Calculated properties

Formula	Case	Functional	Remark	BE of occupied level 24 (levels counted from the highest, degeneracies grouped) [eV]	BE of occupied level 25 (levels counted from the highest, degeneracies grouped) [eV]	BE of occupied level 26 (levels counted from the highest, degeneracies grouped) [eV]	BE of occupied level 27 (levels counted from the highest, degeneracies grouped) [eV]	BE of occupied level 28 (levels counted from the highest, degeneracies grouped) [eV]	BE of occupied level 29 (levels counted from the highest, degeneracies grouped) [eV]
gaseous Ge(dmamp)2	name: bis(1-dimethylamino-2-methyl-2-propoxo)germanium	G0W0@ωB97X-D3(BJ)//ωB97X-D3(BJ)	not checked against measurements	22.0	22.6	23.1	24.2	28.4	29.4